Simulation summary

Formula; Case; Functional; Remark; Result
SiOCH model surface of methylated a-SiO2 (2.8 Si-CH3/nm², 1.4 OH/nm²); "reaction [C4H12NSi]* + Ru(cymene)(chd) → [C4H12NSi]Ru(cymene)* + chd (Ru(cymene)(chd) = (1,3-cyclohexadiene)(p-cymene)ruthenium) at a full inhibitor layer of bis(dimethylamino)dimethylsilane (bound by SiMe2(NMe2)2 + H* → SiC4H12N* + C2H7N; 0.7 per nm²), 1.45 nm² supercell, gas pressure 10 Pa"; transition-state theory on r2SCAN+rVV10; "not checked against measurements; from a constrained structure, not a true saddle; one patch of a glass that a learned potential made; the products lie above the transition state; the slab may have a lower form; the top may be a constrained point on the way into the layer; with estimated vibrations"; "log10 A (s⁻¹), reaction from the adsorbed state, 250 °C 11.9; log10(k/s⁻¹) from the adsorbed state at 250 °C -11.2"
a-Si3N4 with 4.3 NH2/nm² and 4.3 NH/nm²; "reaction Mo(CO)6 → Mo(CO)5* + CO at a full inhibitor layer of butanoic acid (bound by nPrCOOH + NH2* → C4H7O2* + NH3; 4.3 per nm²), 1.16 nm² supercell, gas pressure 10 Pa"; transition-state theory on r2SCAN+rVV10; "not checked against measurements; its edge-sharing tetrahedra may be unusually reactive; one patch of a glass that a learned potential made; the slab has a lower form; with estimated vibrations"; "log10 A (s⁻¹), reaction from the adsorbed state, 250 °C 12.2; log10(k/s⁻¹) from the adsorbed state at 250 °C -10.9"
amorphous TiO2 with 4.1 OH/nm²; "reaction Ru(tmm)(CO)3 → Ru(tmm)(CO)2* + CO (Ru(tmm)(CO)3 = tricarbonyl(trimethylenemethane)ruthenium) at a full inhibitor layer of (dimethylamino)trimethylsilane (bound by SiMe3(NMe2) + H* → SiC3H9* + C2H7N; 3.4 per nm²), less one molecule per cell,, 1.46 nm² supercell, gas pressure 10 Pa"; transition-state theory on r2SCAN+rVV10; "not checked against measurements; one patch of a glass that a learned potential made; with estimated vibrations"; "log10 A (s⁻¹), reaction from the adsorbed state, 250 °C 12.7; log10(k/s⁻¹) from the adsorbed state at 250 °C -3.4"
clean Cu(111); "reaction Ru(EtCp)2 → Ru(EtCp)* + EtCp* (Ru(EtCp)2 = bis(ethylcyclopentadienyl)ruthenium) at a full inhibitor layer of benzenethiol (bound by PhSH → C6H5S* + ½ H2; 5.4 per nm²), less one molecule per cell,, 1.48 nm² supercell, gas pressure 10 Pa"; transition-state theory on r2SCAN+rVV10; "not checked against measurements; a surface atom is drawn up, over an unknown barrier; from a constrained structure, not a true saddle; with estimated vibrations"; "log10 A (s⁻¹), reaction from the adsorbed state, 250 °C 13.9; log10(k/s⁻¹) from the adsorbed state at 250 °C -23.6"
amorphous Al2O3 with 7.2 OH per nm²; "reaction C3H9Si* + H2 → C3H10Si + H* at a full inhibitor layer of (dimethylamino)trimethylsilane (bound by SiMe3(NMe2) + H* → SiC3H9* + C2H7N; 2.7 per nm²), 1.11 nm² cell, gas at 10 Pa"; transition-state theory on r2SCAN+rVV10; "this method missed its lab check on layers' densities and losses; one patch of a glass that a learned potential made; the slab has a lower form; with estimated vibrations"; "log10 A (s⁻¹), reaction from the adsorbed state, 250 °C 10.2; log10(k/s⁻¹) from the adsorbed state at 250 °C -13.0"
bare (100) face of TiN; "reaction Ru(chd)(CO)3 → C9H7O3Ru* + H* (by C-H scission, on the surface's metal atoms; Ru(chd)(CO)3 = tricarbonyl(1,3-cyclohexadiene)ruthenium) at a full inhibitor layer of butanethiol (bound by BuSH → C4H9S* + ½ H2; 5.6 per nm²), less one molecule per cell,, 1.78 nm² supercell, gas pressure 10 Pa"; transition-state theory on r2SCAN+rVV10; "not checked against measurements; from a constrained structure, not a true saddle; the reference layer relaxed to a lower form; with estimated vibrations"; "log10 A (s⁻¹), reaction from the adsorbed state, 250 °C 12.3; log10(k/s⁻¹) from the adsorbed state at 250 °C -16.8"
amorphous HfO2 with 6.7 OH/nm²; "reaction [CH3S]* + Hf(NMe2)4 → NMe2* + [CH3S]Hf(NMe2)3 (Hf(NMe2)4 = tetrakis(dimethylamido)hafnium) at a full inhibitor layer of methanethiol (bound by MeSH + OH* → CH3S* + H2O; 3.3 per nm²), 1.19 nm² supercell, gas pressure 10 Pa"; transition-state theory on r2SCAN+rVV10; "not checked against measurements; from a constrained structure, not a true saddle; one patch of a glass that a learned potential made; the products lie above the transition state; with estimated vibrations"; "log10 A (s⁻¹), reaction from the adsorbed state, 250 °C 13.1; log10(k/s⁻¹) from the adsorbed state at 250 °C 6.0"
clean W(110); "reaction HfCp(NMe2)3 → Hf(C5H5)(NMe2)2* + NMe2* (HfCp(NMe2)3 = (cyclopentadienyl)tris(dimethylamido)hafnium) at a full inhibitor layer of butanethiol (bound by BuSH → C4H9* + S* + ½ H2; 2.7 per nm²), 1.48 nm² supercell, gas pressure 10 Pa"; transition-state theory on r2SCAN+rVV10; "not checked against measurements; an unconfirmed saddle; the inhibitors move aside, over an unknown barrier; with estimated vibrations"; "log10 A (s⁻¹), reaction from the adsorbed state, 250 °C 8.2; log10(k/s⁻¹) from the adsorbed state at 250 °C -12.2"
clean Mo(110); "reaction [C5H7O2]* + Hf(NMe2)4 → NMe2* + [C5H7O2]Hf(NMe2)3* (Hf(NMe2)4 = tetrakis(dimethylamido)hafnium) at a full inhibitor layer of acetylacetone (enol) (bound by Hacac → C5H7O2* + ½ H2; 3.3 per nm²), less one molecule per cell,, 1.54 nm² supercell, gas pressure 10 Pa"; transition-state theory on r2SCAN+rVV10; "not checked against measurements; the reference layer relaxed to a lower form; with estimated vibrations"; "log10 A (s⁻¹), reaction from the adsorbed state, 250 °C 9.1; log10(k/s⁻¹) from the adsorbed state at 250 °C 0.9"
bare Ru(0001); "reaction [C4H10O3P]H* + MoO2Cl2 → [C4H10O3P]MoOCl2(OH)* at a full inhibitor layer of butylphosphonic acid (bound by BuPO3H2 → PC4H10O3* + ½ H2; 5.7 per nm²), 1.57 nm² cell, gas at 10 Pa"; transition-state theory on r2SCAN+rVV10; "not checked against measurements; an inhibitor lifts off the surface, over an unknown barrier; an unconfirmed saddle; its electronic state is in doubt; the adsorbed precursor is ionized, so this holds only at about one per cell; the reference layer relaxed to a lower form; with estimated vibrations"; "log10 A (s⁻¹), reaction from the adsorbed state, 400 °C 12.3; log10(k/s⁻¹) from the adsorbed state at 400 °C 1.6"
4H-SiC(0001) with 1 ML of OH (one atop each surface Si); reaction O-H* + Ru(tmm)(CO)3 → O-Ru(CO)3(tmm·H)* (Ru(tmm)(CO)3 = tricarbonyl(trimethylenemethane)ruthenium), 0.98 nm² supercell, gas pressure 10 Pa; transition-state theory on r2SCAN+rVV10; "this method missed its lab check on sticking probabilities; on the hexagonally stacked one of this polytype's two terraces; with estimated vibrations"; "log10 A (s⁻¹), reaction from the adsorbed state, 250 °C 13.2; log10(k/s⁻¹) from the adsorbed state at 250 °C -5.4"
Si(100) (2×1) reconstructed surface with every dimer atom capped by one H; "reaction Si-H* + MoO2Cl2 → Si-Cl* + MoHO2Cl at a full inhibitor layer of butylphosphonic acid (bound by BuPO3H2 + H* → PC4H10O3* + H2; 5.1 per nm²), 1.18 nm² supercell, gas pressure 10 Pa"; transition-state theory on r2SCAN+rVV10; "not checked against measurements; a higher saddle may lie on the way; from a constrained structure, not a true saddle; the true top may be higher; with estimated vibrations"; "log10 A (s⁻¹), reaction from the adsorbed state, 400 °C 12.3; log10(k/s⁻¹) from the adsorbed state at 400 °C -6.7"
bare C54-TiSi2(001); "reaction [C5H4N]* + Ru(tmm)(CO)3 → [C5H4N]Ru(tmm)(CO)2* + CO (Ru(tmm)(CO)3 = tricarbonyl(trimethylenemethane)ruthenium) at a full inhibitor layer of pyridine (bound by pyridine → C5H4N* + H*; 3.8 per nm²), less one molecule per cell,, 1.57 nm² cell, gas at 10 Pa"; transition-state theory on r2SCAN+rVV10; "not checked against measurements; a structure isn't fully relaxed; an upper limit; from a constrained structure, not a true saddle; the slab has a lower form; the true top may be higher; with estimated vibrations"; "log10 A (s⁻¹), reaction from the adsorbed state, 250 °C 11.4; log10(k/s⁻¹) from the adsorbed state at 250 °C -13.3"
wurtzite CoO(0001) with 5.7 bridging OH per nm² (a model of native cobalt oxide); "reaction MoCl5 → MoCl5* (between the inhibitors) at a full inhibitor layer of aniline (bound by aniline + OH* → C6H6N* + H2O; 3.6 per nm²), 1.40 nm² supercell, gas pressure 10 Pa"; transition-state theory on r2SCAN+rVV10; "not checked against measurements; from a constrained structure, not a true saddle; its electronic state is in doubt; the adsorbed precursor is ionized, so this holds only at about one per cell; the top may be a constrained point on the way into the layer; with estimated vibrations"; "log10 A (s⁻¹), reaction from the adsorbed state, 400 °C 12.5; log10(k/s⁻¹) from the adsorbed state at 400 °C 8.3"
cobalt (0001) with 100% of its fcc hollows filled by adsorbed H; reaction aniline → C6H6N* + H* (by C-H scission), 0.84 nm² supercell, gas pressure 10 Pa; transition-state theory on r2SCAN+rVV10; "this method missed its lab check on sticking probabilities; with estimated vibrations"; "log10 A (s⁻¹), reaction from the adsorbed state, 250 °C 11.6; log10(k/s⁻¹) from the adsorbed state at 250 °C -8.9"
clean Pt(111); "reaction HfCl4 → HfCl3* + Cl* at a full inhibitor layer of acetylacetone (enol) (bound by Hacac → C5H7O2* + ½ H2; 2.4 per nm²), 1.67 nm² supercell, gas pressure 10 Pa"; transition-state theory on r2SCAN+rVV10; "not checked against measurements; with estimated vibrations"; "log10 A (s⁻¹), reaction from the adsorbed state, 250 °C 13.1; log10(k/s⁻¹) from the adsorbed state at 250 °C 3.8"